Formula; System; Functional; Remark; Harmonic vibrational wavenumber ν̃ [cm^-1]
α-cristobalite SiO2(101) with a single-silanol density of 4.9 nm⁻²; loss peak (mostly the antisymmetric deformation of CH3 bonded to Si) in the infrared difference spectrum (after less before, reacting groups only, field normal to the surface, 20 cm-1 line width) of the step O-SiMe3* + SiH2Cl2 → O-SiH2Cl* + SiMe3Cl (earlier: SiMe3(NMe2) binds at O-H and loses NMe2 as HNMe2), 1.6 nm² cell; r²SCAN+rVV10; "such values missed their lab check in r2SCAN+rVV10; the product may have lower forms"; 1463